According to r2SCAN, a neutral vacant O site in tetragonal Ba6Bi3O2 (I4/mmm, no. 139) (33-atom supercell) has a mean outward shift of the defect site's first shell of neighbours of 0.264 Å and a largest shift of a host atom of 0.387 Å.

According to PBEsol, rhombohedral IrCu3 (R-3m, no. 166) has a density of states within about 0.2 eV of the Fermi level of 0.567 states/eV per atom, a shear modulus (Hill average) of 87.67 GPa, a Young's modulus (Hill average) of 231.5 GPa, an elastic constant C11 of 383.8 GPa, an elastic constant C12 of 161.7 GPa and an elastic constant C13 of 129.2 GPa.